crystal & space group & system & functional & remark & result \\
\hline
GdRu3B2 & P6/mmm & V_B^×, 36 atoms per supercell & PBEsol+U & - & density of states within about 0.4 eV of the Fermi level 0.754 states/eV per atom; spin polarisation near the Fermi level 5.25 %; net spin moment of the cell 41.33 μB; largest spin moment on one atom 6.930 μB \\
CaBi & P4/mmm & Bi_i^×, 32 atoms per supercell & LDA & - & density of states within about 0.4 eV of the Fermi level 0.346 states/eV per atom \\
Sb8Te3 & R-3m & Nb substituting for Sb (site 2 of 4), 4.17% Nb & HSE06+D3(BJ) & - & density of states within about 0.4 eV of the Fermi level 0.261 states/eV per atom \\
WRh3 & P63/mmc & - & PBEsol & - & density of states within about 0.4 eV of the Fermi level 0.688 states/eV per atom \\
Ta3TiRu4Ni4Pt4 & Immm & - & vdW-DF2 & - & density of states within about 0.4 eV of the Fermi level 0.753 states/eV per atom \\
HfZrAsP & P63mc & Ti_Zr, on 1 of 8 sublattice sites & r2SCAN+SOC & - & density of states within about 0.4 eV of the Fermi level 0.277 states/eV per atom \\
Ta5MoN6 & P-6 & Mo_Ta^× (site 3 of 4), 36 atoms per supercell & BLYP & - & density of states within about 0.4 eV of the Fermi level 0.346 states/eV per atom \\
TiSnS2Se2 & Cm & S_Ti^×, 36 atoms per supercell & HSE06 & doubtful: the average over energy may be far from the value at the Fermi level itself, and can even change the other way & density of states within about 0.4 eV of the Fermi level 0.053 states/eV per atom \\
Y4CBi2 & Fmmm & - & r2SCAN+SOC & - & density of states within about 0.4 eV of the Fermi level 0.684 states/eV per atom \\
Fe4AlSi3 & P4/mmm & - & LDA & - & density of states within about 0.4 eV of the Fermi level 0.535 states/eV per atom \\
La3PdGa3Ge2 & P-62m & Bi_Ge, doped with 25% bismuth & SCAN+rVV10 & - & density of states within about 0.4 eV of the Fermi level 0.457 states/eV per atom \\
NbWCN & Cm & - & PBEsol & - & density of states within about 0.4 eV of the Fermi level 0.188 states/eV per atom \\